CuAu-I-type PtMn, neutral V_Mn center, 32 atoms per supercell
functional: PBE
density of states within about 0.4 eV of the Fermi energy: 0.570 states/eV per atom
spin polarisation near the Fermi level: 3.76 %
total spin magnetic moment of the cell: 4.24 μB
highest spin moment of any atom: 3.712 μB

Ni₆In₂BiSb (#25), Mn_Ni center (next to 1 Bi, 2 In, 6 Ni and 2 Sb), 16.7% Mn doping
functional: LDA
density of states within about 0.4 eV of the Fermi energy: 0.746 states/eV per atom
spin polarisation near the Fermi level: -13.63 %
total spin magnetic moment of the cell: 2.891 μB
highest spin moment of any atom: 2.335 μB

ZrVSi₄ (#22)
functional: PBEsol
density of states within about 0.4 eV of the Fermi energy: 0.326 states/eV per atom

Ta₂NbAl₉ (#12), neutral V_Ta center, 24 atoms per supercell
functional: LDA
density of states within about 0.4 eV of the Fermi energy: 0.219 states/eV per atom

PdNi₃ (#123)
functional: PBE+rVV10L
density of states within about 0.4 eV of the Fermi energy: 1.554 states/eV per atom
highest spin moment of any atom: 0.726 μB

Ti₆CN₅ (#10), P_N center (site 3 of 3), 20% P doping
functional: SCAN
density of states within about 0.4 eV of the Fermi energy: 0.403 states/eV per atom

Ge3Si2C (P3m1), neutral Si-on-C antisite, 24-atom cell
functional: PBEsol
density of states within about 0.4 eV of the Fermi energy: 0.130 states/eV per atom

tetragonal tungsten silicide (#139), Ga_Si center, 10% Ga doping
functional: PBE
remark: doubtful
density of states within about 0.4 eV of the Fermi energy: 0.211 states/eV per atom

Zr₂Ga (#140), Ge_Ga center, 25% Ge doping
functional: r2SCAN
density of states within about 0.4 eV of the Fermi energy: 0.813 states/eV per atom

ordered Sn₀.₄Ge₀.₂Si₀.₄ (#44)
functional: r2SCAN
density of states within about 0.4 eV of the Fermi energy: 0.075 states/eV per atom

WTiMo₂Te₈ (#8), neutral V_Mo center, 24 atoms per supercell
functional: optB88-vdW
density of states within about 0.4 eV of the Fermi energy: 0.630 states/eV per atom

Li₄AgCuBi₂ (#160)
functional: PBEsol
density of states within about 0.4 eV of the Fermi energy: 0.082 states/eV per atom

LuZrAu₄ (#12)
functional: PBE
density of states within about 0.4 eV of the Fermi energy: 0.348 states/eV per atom

V₂Si₃C₅ (#156), neutral C_Si center (site 3 of 3), 40 atoms per supercell
functional: PBE
density of states within about 0.4 eV of the Fermi energy: 0.395 states/eV per atom
spin polarisation near the Fermi level: 9.12 %
highest spin moment of any atom: 0.193 μB

Sn4Ge3C (P-43m)
functional: PBE
density of states within about 0.4 eV of the Fermi energy: 0.180 states/eV per atom
energy of mixing ΔE_mix (reference states: SnC and SnGe, both in space group F-43m): 145.8 meV atom⁻¹

ordered Zr₀.₅Ti₀.₅N (#65), Sn_Ti center (site 2 of 2), 12.5% Sn doping
functional: LDA
density of states within about 0.4 eV of the Fermi energy: 0.371 states/eV per atom